DFT results

| formula | system | functional | remark | result |
|---|---|---|---|---|
| adsorbate-free Rh (111) facet | C atom (bonded to O and Co, and to 3 Rh of the surface; one of 2 alike) of intact adsorbed dicobalt hexacarbonyl tert-butylacetylene, adsorbate coverage of 1.01 per nm² | r2SCAN on r2SCAN+rVV10 geometries | at best metastable, as a reacted form is lower | Q_Bader of C (ground state) 0.61 e; final-state partial charge on C from Bader analysis, including the charge of the core hole -0.12 e; extra electrons in the adsorbate's Bader volumes with the core hole relative to the ground state (overestimate of charge transfer) 1.12 |
| clean Ge(100)-p(2×2) with buckled dimers | C atom (bonded to H, N and C; one of 2 alike) of intact adsorbed pyridine, adsorbate coverage of 0.78 per nm² | r2SCAN on r2SCAN+rVV10 geometries | - | Q_Bader of C (ground state) 0.40 e |